DFT results

[DFT-PBEsol] pyrochlore Lu₂Ti₂O₇ in #227: V/N = 11.3 Å^3/atom
[WC] sodium manganese cobalt arsenide (Na₂MnCoAs₂) in #115, +0.8% equibiaxial strain in (110) (remark: doubtful): DOS near E_F (about ±0.2 eV) = 0.620 states/eV per atom, spin polarisation in the vicinity of the Fermi level = 17.53 %, largest local magnetic moment (spin contribution) = 2.744 μB